First-principles data

r2SCAN ΔSCF on r2SCAN+rVV10 geometries gives a Si atom (in C8H20N2Si; bonded to 2 N, and to 2 Ru of the surface) of reacted SiH2(NEt2)2 (split into C8H20N2Si (on Ru) and 2 × H (on Ru)) on clean Ru(0001) surface (adsorption density 0.63 nm⁻²) (remark: its lab check passed, but had no case like this; other products may be lower) a Si 2p3/2 core-level binding energy (CLBE, Fermi-level reference, aligned to one measured peak) of 100.26 eV.